Computed values

When Cr(acac)3 adsorbed on the clean Cu(111) surface (molecular adsorption, coverage 0.67 nm⁻²) is calculated with vdW-DF2 (remark: partly dissociated, with a bond stretched by over 18%), the shortest bond length between an O atom of the adsorbate and an Cu atom of the surface is 2.11 Å.